DFT results

compound	symmetry	theory	remark	result	measured
Fe2CrO4	Imma	r2SCAN+U	-	max. atomic moment 3.98 μB; μ_0M_s 0.31 T; E(lowest non-FM order) − E(FM) -76.6 meV per magnetic atom	Fe2CrO4 (spinel, Fd-3m): saturation moment per atom 0.29 μB (approximate)
MgTiMoP₃O₁₂	R3c	r2SCAN+U+rVV10	the magnetic order is undecided	max. atomic moment 1.65 μB; μ_0M_s 0.16 T; E(lowest non-FM order) − E(FM) 0.0 meV per magnetic atom	-
Ti7V2Sn2C8	P3m1	DFT-r2SCAN	the magnetic order is undecided	max. atomic moment 0.43 μB; μ_0M_s 0.03 T; magnitude of the spin polarisation of the Fermi-level density of states 43 %; E(lowest non-FM order) − E(FM) 0.0 meV per magnetic atom	-
Cu₆Fe₇Si₃	P4/mmm	DFT-r2SCAN	the magnetic order is undecided	max. atomic moment 2.78 μB; μ_0M_s 0.00 T; magnitude of the spin polarisation of the Fermi-level density of states 0.00 %; E(lowest non-FM order) − E(FM) -2 meV per magnetic atom	-
FeAlO3	R-3	r2SCAN+U	-	max. atomic moment 3.95 μB; μ_0M_s 0.00 T; E(lowest non-FM order) − E(FM) -13 meV per magnetic atom	FeAlO3 (orthorhombic, Pna21): saturation moment per atom 0.08 μB (powder, approximate, spontaneous magnetization per Fe)
IrTi₂Li	P4/nmm	DFT-PBEsol	the magnetic order is undecided	max. atomic moment 0.44 μB; μ_0M_s 0.11 T; magnitude of the spin polarisation of the Fermi-level density of states 25 %; E(lowest non-FM order) − E(FM) 0.0 meV per magnetic atom	-
Fe4(SeO3)3(SeO4)3	P-1	r2SCAN+U	-	max. atomic moment 4.04 μB; μ_0M_s 0.00 T; E(lowest non-FM order) − E(FM) -21 meV per magnetic atom	-
Co₂MnRe	Cmcm	DFT-r2SCAN	-	max. atomic moment 3.52 μB; μ_0M_s 1.66 T; magnitude of the spin polarisation of the Fermi-level density of states 30 %; E(lowest non-FM order) − E(FM) 41 meV per magnetic atom	-